Computed values

formula, space group, system, method, remark, ⁹¹Zr Fermi contact term A_iso [MHz]
monoclinic ZrO2, P21/c, "Pd on Zr's site, charge +2, spin 1, about C1 symmetry, nucleus: Zr with 7 O at 2.03 to 2.33 Å, 2.33 Å from the atom with the most spin", DD-PBE0 on HSE06 geometries, "hardly checked against measurements for such a metal; a lower, rearranged state exists; the isotropic part is numerically unsure by about 3 MHz; the isotropic part lacks core polarization", 8.19